TaIr, (101) film, about 11 Å thick ({210} on the underlying cubic axes) by LDA -> DOS within ~0.2 eV of E_F 0.897 states/eV per atom
Ni7B3 (P63mc) by r2SCAN+rVV10 -> DOS within ~0.4 eV of E_F 0.558 states/eV per atom